Simulation summary

Crystal & Space group & Theory & Bi–O nearest-neighbor distance [angstrom] & Ba–O nearest-neighbor distance [angstrom] \\
\hline
triclinic Ba11Bi9O30 & P-1 & r2SCAN & 2.04 & 2.49 \\